formula; system; functional; remark; E_seg vs. substitutional solute in bulk Ru (E_seg < 0: segregation favored) [eV]
hcp Ru (112̄2)[11̄00] symmetric tilt grain boundary containing Co; substituted for the most compressed Ru atom, one solute atom per 0.95 nm² of grain boundary; r2SCAN; this method missed its lab check; -0.11